(11-20) AlAsGa3P3 surface (space group R3m), 9.7 Å slab
functional: DFT (PBE)
ionization potential (IP): 5.20 eV